First-principles data

BeAl₂O₄ (R-3, no. 148)
functional: r²SCAN
net spin moment: 0.00 μB per atom

OsInGa₂ (P-42₁m, no. 113)
functional: r²SCAN+rVV10
atomic volume: 19.3 Å3/atom